Q: What does MS-PBEl give for Co_V in cubic VLiRb₂F₆ in No. 225 (1 of 4 replaced)?
A: The net spin moment of the cell is 8.548 μB and the largest spin moment on one atom is 2.882 μB.

Task: estimate the r²SCAN-L result for a neutral Ge vacancy in SrMg2PtGe in I4mm (25-atom cell, from the pure elements) (remark: doubtful: it includes the strain energy of another functional's geometry).
Answer: formation energy 1.50 eV

Task: estimate the HSE06 hybrid DFT result for monoclinic Rb₂P₂MnS₆ (010) in No. 14 (12.2 Å slab).
Answer: net magnetic moment 0.45 μB per atom

Q: What does SevenNet-0 (machine-learned potential) give for monoclinic Fe₄Bi₂SO₈ in No. 6 (middle pair) (remark: not the ground state)?
A: The interaction energy of the pair (negative for attraction) is -0.668 eV.

Q: What does PET-OMat-S (machine-learned potential) give for monoclinic Ga₃AlCu₂Pt₈La₂ in No. 6?
A: The bulk modulus is 129 GPa.

Task: estimate the GGA-PBEsol result for NaFeSe2O8 in C2/m.
Answer: largest spin moment on one atom 3.878 μB

Q: What does AM05 give for LaY2Sc3O9 in P1?
A: The calculated widest gap near the Fermi level is 3.297 eV and the calculated gap between filled and empty levels is 3.297 eV.

Q: What does r2SCAN meta-GGA give for tetragonal ZrHf₄C₅ (110) in No. 87 (15.5 Å slab)?
A: The mean distance to the nearest neighbour is 2.233 Å, the distance between the film's outermost nuclei is 14.43 Å and the shortest distance between two atoms is 2.085 Å.

Task: estimate the r²SCAN+SOC result for Ti_Sr⁰ in cubic Ti₃TaSr₄O₁₂ in No. 229 (cell size N_atoms = 40).
Answer: density of states within about 0.4 eV of the Fermi level 0.336 states/eV per atom

Q: What does HSE06 hybrid DFT give for the (11-20) surface of HgZn3Se4 in P3m1 (6.1 Å film)?
A: The calculated band gap is 2.66 eV.

Task: estimate the r2SCAN meta-GGA result for Sc substituting for Ti (site 1 of 3) in Ti5Sn2 in C2/m (1 in 20).
Answer: density of states within about 0.4 eV of the Fermi level 0.989 states/eV per atom

Q: What does PBEsol+DMFT give for orthorhombic PdNiY₂As₂ in No. 26?
A: The largest lasting moment of a d shell in the paramagnet is 0.022 μB, the largest instantaneous moment of a d shell is 0.961 μB and the mass enhancement of the quasiparticles is 1.050.

Q: What does GGA-PBEsol give for the (101) surface of Rb2TcCl2Br4 in I4/mmm (5.8 Å film)?
A: The calculated band gap is 0.00 eV.

Task: estimate the GGA-PBEsol result for tetragonal Co₂Ti₃ in No. 123.
Answer: volume 13.4 Å³ per atom

Task: estimate the HSE06 hybrid DFT result for v_Sb⁰ (6-fold site) in kagome potassium vanadium antimonide (cell size N_atoms = 27).
Answer: density of states within about 0.4 eV of the Fermi level 0.389 states/eV per atom

Q: What does r2SCAN meta-GGA give for S_Te in trigonal RuZr₆Te₂ in No. 157 (1 of 6 replaced)?
A: The density of states within about 0.4 eV of the Fermi level is 0.726 states/eV per atom.